DFT results

* hexagonal La2O3 [#164], F_O–V_O pair, charge -1, spin 1, on the O site with 6 La at a mean 2.73 Å and the O site with 4 La at a mean 2.39 Å, about Cs symmetry, nucleus: La with 5 O at 2.31 to 2.84 Å and 1 F at 2.95 Å, 3.81 Å from the atom with the most spin, mean of 2 alike: DD-PBE0 on HSE06 geometries (remark: hardly checked against measurements for such a metal; the orbital term is left out, and may be large; the isotropic part lacks core polarization) isotropic HFCC for lanthanum-139 17.0 MHz, lanthanum-139 axial hyperfine parameter b (with A∥ = a + 2b) -7.80 MHz